Simulation summary

Task: estimate the rev-vdW-DF2 result for Mo(PF)/Mo(110) (remark: some starts fell apart, so it may be short-lived).
Answer: shortest adsorbate-surface Mo-Mo bond length 2.41 Å, d_min(P–Mo), adsorbate P to surface Mo 2.39 Å, Mo–P bond length in the adsorbate 2.53 Å and F–P bond length in the adsorbate 1.65 Å